Crystal & Space group & Functional & Density [g/cm³] & Cohesive energy [eV/atom] \\
\hline
Lu4O5S & P2_1/m & r2SCAN & 9.65 & 7.03 \\